First-principles data

1. HfPd7Sb2 (I4/mmm): r2SCAN meta-GGA mean Bader atomic volume of hafnium 12.4 Å³, mean Bader atomic volume of palladium 18.1 Å³, mean Bader atomic volume of antimony 19.9 Å³
2. ZnLi4SeO6 (C2): r2SCAN meta-GGA mean Bader atomic volume of lithium 2.9 Å³, mean Bader atomic volume of zinc 8.5 Å³, mean Bader atomic volume of selenium 6.3 Å³, mean Bader atomic volume of oxygen 13.0 Å³
3. Al2CuGd (Cmmm): r2SCAN meta-GGA mean Bader atomic volume of gadolinium 19.1 Å³, mean Bader atomic volume of copper 23.8 Å³, mean Bader atomic volume of aluminum 17.0 Å³
4. MgSrSb2 (P4/nmm): r²SCAN+rVV10 mean Bader atomic volume of strontium 20.8 Å³, mean Bader atomic volume of magnesium 7.2 Å³, mean Bader atomic volume of antimony 45.3 Å³
5. PtCuCl5 (C2/c): r²SCAN+U+rVV10 mean Bader atomic volume of copper 14.1 Å³, mean Bader atomic volume of platinum 15.2 Å³, mean Bader atomic volume of chlorine 26.6 Å³
6. C8H12O8Si (P-42_1c): r²SCAN+rVV10 mean Bader atomic volume of hydrogen 6.1 Å³, mean Bader atomic volume of silicon 2.9 Å³, mean Bader atomic volume of carbon 7.8 Å³, mean Bader atomic volume of oxygen 16.8 Å³
7. Mo4ThRb4O16 (C2/c): r2SCAN meta-GGA mean Bader atomic volume of rubidium 26.5 Å³, mean Bader atomic volume of thorium 17.2 Å³, mean Bader atomic volume of molybdenum 11.0 Å³, mean Bader atomic volume of oxygen 17.5 Å³
8. Y4Ni13C4 (Cmmm): r2SCAN meta-GGA mean Bader atomic volume of yttrium 14.0 Å³, mean Bader atomic volume of nickel 13.2 Å³, mean Bader atomic volume of carbon 9.5 Å³
9. InAu6Ca (Amm2): r2SCAN meta-GGA mean Bader atomic volume of calcium 12.0 Å³, mean Bader atomic volume of gold 20.9 Å³, mean Bader atomic volume of indium 17.0 Å³
10. Pd2Rh (Immm): r2SCAN meta-GGA mean Bader atomic volume of rhodium 14.7 Å³, mean Bader atomic volume of palladium 14.7 Å³
11. Cs2InI5 (I4mm): r²SCAN+rVV10 mean Bader atomic volume of cesium 42.1 Å³, mean Bader atomic volume of indium 19.7 Å³, mean Bader atomic volume of iodine 52.6 Å³
12. C13H12O2S2 (P-1): r²SCAN+rVV10 mean Bader atomic volume of carbon 11.3 Å³, mean Bader atomic volume of hydrogen 6.2 Å³, mean Bader atomic volume of oxygen 18.0 Å³, mean Bader atomic volume of sulfur 16.4 Å³
13. ZnAg2Sc (F-43m): r2SCAN meta-GGA mean Bader atomic volume of scandium 11.4 Å³, mean Bader atomic volume of silver 20.4 Å³, mean Bader atomic volume of zinc 17.5 Å³
14. Mg3Ag2Zn (Cmmm): r2SCAN meta-GGA mean Bader atomic volume of magnesium 6.3 Å³, mean Bader atomic volume of silver 30.1 Å³, mean Bader atomic volume of zinc 27.5 Å³
15. Ca5PdPt4 (P4/mmm): r2SCAN meta-GGA mean Bader atomic volume of calcium 12.7 Å³, mean Bader atomic volume of palladium 28.7 Å³, mean Bader atomic volume of platinum 29.4 Å³
16. ScZnAgF6 (P-31c): r2SCAN meta-GGA mean Bader atomic volume of silver 20.5 Å³, mean Bader atomic volume of zinc 8.7 Å³, mean Bader atomic volume of scandium 8.2 Å³, mean Bader atomic volume of fluorine 15.1 Å³